r²SCAN ΔSCF on r²SCAN+rVV10 geometries run on surface of dried amorphous SiO2, with exposed Si atoms under strain and 1.4 free OH per square nanometre, C atom (bonded to 3 H and N; one of 2 alike) of intact adsorbed HNMe2, areal coverage of 0.69 per square nanometer (remark: its lab check passed, but had no case like this; one small patch, and a learned potential made the glass; the surface is metastable, as it has a lower form) finished: core-level C 1s binding energy (from the vacuum level of the adsorbate-free surface, calibrated to one measured line) = 292.54 eV